With PBE+U, we obtain for V6PbO15 in Cm an average volume per atom of 13.0 Å^3/atom.
Calculations on Zn2SnGeO6 in R3 (+3% uniaxial strain along [0001]) with MACE-MPA-0+D3(BJ) (machine-learned potential) yield an average volume per atom of 10.8 Å^3/atom.